DFT results

formula & system & theory & remark & result \\
\hline
α-cristobalite SiO2(101) slab with single (Q3) silanols at a coverage of 4.9 nm⁻² & O atom (in C4H10AlO4; bonded to 2 O) of the adsorbed product of the step O-AlMe(OiPr)* + O3 → O-AlMe(OCMe2-OOOH)* (earlier: AlMe2(OiPr) monomer binds at O-H and loses Me as CH4), adsorbed at a surface density of 0.61 × 10¹⁴ per cm² & r2SCAN on r2SCAN+rVV10 geometries & the product may have lower forms; less sure, as electrons probably drifted into a level that the hole pulls down & Bader charge on core-ionised O, counting the hole's positive charge 0.02 e; Bader electron gain ΔN of the adsorbate in response to core ionization (overestimates the transferred charge) 0.08 \\
gas-phase dissociative ionization e⁻ + SnMe3(OPh) → SnMe3⁺ + OPh + 2 e⁻ & - & PBE0-D3(BJ)//ωB97X-D3(BJ) & not checked against measurements & thermodynamic threshold energy at 0 K 9.11 eV \\